Calculated properties

crystal, symmetry, method, result
GeSi2C3, P6_3mc, HSEsol, computed min. direct gap 4.190 eV
CaHgBi, P-62m, MACE-MPA-0 (machine-learned potential), formation energy per atom -0.49 eV/atom
Al4SbAs3, P-43m, GGA-PBE, lattice constant a 5.859 Å; density 3.752 g/cc; average nearest-neighbor distance 2.523 Å; shortest Sb nearest-neighbour distance 2.629 Å; maximum first-shell Sb–neighbour separation r_max 2.629 Å
PbSi5C4Ge2, R3, r²SCAN, mean atomic volume 14.7 Å^3/atom